Formula	Case	Method	Remark	Slab excess energy over the bulk crystal and isolated HF and H2O at 0 K, divided by the combined area of both faces [J m⁻²]	Energy above the monoclinic bulk (space group P21/c), with HF and H2O referenced to the free molecules at 0 K [meV per cation]
a free-standing (001) film of 6 cation layers cut from polar orthorhombic (Pca21) HfO2	polar axis c, 1×2 cell, with 3 × (F⁻ added on the positive face and O replaced by F on the negative face) per 52 Å² cell	PBEsol on r²SCAN+rVV10 geometries	not checked against measurements; includes the effect of the field from its faces' net charge; it may have no barrier to the lower form; only metastable	0.551	210.2